DFT results

PBEsol on HSE06 bands + SOC gives negative charge carriers (e⁻) in 2H-MoS2 (remark: The mobility isn't shown to be converged with the carriers' mesh of wavevectors) an effective density of states N_eff at 300 K of 13 ×10¹⁹ per cm³, a modeled Seebeck coefficient at a carrier concentration of 1 × 10¹⁸ cm⁻³ and 300 K of -550 μV/K, a modelled peak thermoelectric power factor at 300 K of 52 μW/(cm K²), an electronic dielectric constant of 10.8 and a low-frequency dielectric constant ε(0) of 10.9.